Calculations on a substitutional Sn impurity at the Tl site in tetragonal Cu2InS4Tl (space group I-4, #82) (1 in 4) with PBEsol+D3(BJ) (remark: doubtful) yield a net spin magnetisation per cell of 0.391 μB and a largest atomic spin magnetic moment of 0.047 μB.
Calculations on triclinic Ni2PtS2SeTe3 (space group P1, #1) with SOGGA11 (remark: doubtful: it includes the strain energy of another functional's geometry) yield a formation enthalpy of -0.2 eV per atom.
With r2SCAN+D3(BJ)-ATM, we obtain for neutral Ga on the Cu site in orthorhombic CuGaO4Pd (space group Imma, #74) (28-atom cell) a net spin magnetisation per cell of 1.955 μB and a largest atomic spin magnetic moment of 0.547 μB.
With LDA, we obtain for a substitutional Zn impurity at the Al site in rhombohedral AlBaPd2 (space group R-3m, #166) (1 in 8) a near-Fermi-level density of states (DOS, window half-width ≈ 0.4 eV) of 0.437 states/eV per atom.
With PET-OMAD-S (machine-learned potential), we obtain for trigonal Cd2Pb4Se5Te (space group P-3m1, #164) a K0 of 51 GPa.
With PET-OMat-S (machine-learned potential), we obtain for orthorhombic B4Fe3 (space group Immm, #71) a formation enthalpy of -0.3 eV per atom.
Calculations on monoclinic Pb4S4SeSn (space group Cm, #8) with r2SCAN0 yield a calculated width of the largest electronic gap close to EF of 1.391 eV and a calculated energy gap between occupied and unoccupied states of 1.391 eV.
Calculations on the (010) surface of MgZnSe2 (space group Pmc21) (21.3 Å film) with HSE06 yield a CBM depth below vacuum of 3.5 eV.
Calculations on S substituting for P in Zr5Pb3P (space group P63/mcm) (1 in 4) with r2SCAN yield a unit cell dimension a of 8.675 angstrom, a c-axis lattice parameter of 6.057 angstrom, an average bond length at the dopant site (6 nearest neighbors) of 2.629 angstrom and a per-atom volume change ΔV/V0 of -0.089 %.
Calculations on Pd substituting for Ge in α-quartz GeO2 (space group P3121) (1 in 9) with r2SCAN yield a substitution energy E_sub of 7.1 eV.
With HSE06+D3, we obtain for monoclinic H3NbSe6Ta2 (space group Cm, #8) a D_calc of 7.691 g cm⁻³, an average nearest-neighbor distance of 2.286 angstrom, a unit cell dimension a of 5.880 angstrom, a b-axis lattice constant of 10.18 angstrom, a c-axis lattice parameter of 7.000 angstrom and a ∠(a, c) of the conventional cell of 106.3 °.
Calculations on a substitutional Ag impurity at the Sn site in tetragonal ZnSnSb2 (zinc tin antimonide) (space group I-42d, #122) (1 in 8) with r2SCAN yield a unit cell dimension a of 6.305 angstrom, a c-axis lattice parameter of 12.53 angstrom, an average bond length at the dopant site (4 nearest neighbors) of 2.713 angstrom and a per-atom volume change ΔV/V0 of -1.329 %.
With LDA, we obtain for cubic Cl6Cs2NaTi(1 1 0) surface (space group Fm-3m, #225) (10.9 Å film) a calculated band gap of 0.0 eV.
Calculations on rhombohedral AlFe4Si2V (space group R-3m, #166) with WC (remark: doubtful: the gap is so narrow that the bands may be inverted) yield a conduction-band effective mass of 1.92 mₑ.
Calculations on hexagonal In3Pd2Sc3 (space group P-62m, #189) with HSE06 yield a near-Fermi-level density of states (DOS, window half-width ≈ 0.4 eV) of 0.466 states/eV per atom.
Calculations on orthorhombic Mo6NbV (space group Amm2, #38) with PBEsol yield a near-Fermi-level density of states (DOS, window half-width ≈ 0.4 eV) of 0.535 states/eV per atom.
With r2SCAN, we obtain for a neutral vacant N site (next to 1 Ge, 2 Si and 1 Sn) in monoclinic Ge3N8Si2Sn (space group C2/m, #12) (28-atom cell) an average outward breathing displacement of the defect's nearest neighbours of 0.001 angstrom and a maximum host-atom displacement Δr_max of 0.596 angstrom.
Calculations on monoclinic ClHORb2(0 1 0) surface (space group P21/m, #11) (8.8 Å film) with sX-LDA (remark: doubtful: it includes the strain energy of another functional's geometry) yield a γ_surf of 0.3 J/m2.
With LDA, we obtain for a two-dimensional crystal of triclinic BBe2H3O5 (space group P1, #1) (1 layer) (remark: doubtful) a CBM depth below vacuum of 1.2 eV.
With HSE06, we obtain for monoclinic Ca3Cu4Si2(0 1 0) surface (space group C2/m, #12) (8.0 Å film) a calculated band gap of 0.0 eV.
With HSE06, we obtain for orthorhombic Ba5Sb4(0 0 1) surface (space group Cmce, #64) (18.0 Å film) a calculated direct gap Eg,dir of 1.119 eV.
With rev-vdW-DF2, we obtain for a substitutional Ag impurity at the Co site in trigonal AlCo2Si2 (space group P-3m1, #164) (1 in 12) (remark: doubtful: it includes the strain energy of another functional's geometry) a substitution energy E_sub of 2.6 eV.
Calculations on orthorhombic Al4Au8CaSr3 (space group Imm2, #44) with PET-OMat-S (machine-learned potential) yield a formation enthalpy of -0.7 eV per atom.
With PBEsol, we obtain for tetragonal AlCuGa(1 0 0) surface (space group P4/nmm, #129) (22.4 Å film) a workfunction of 4.6 eV.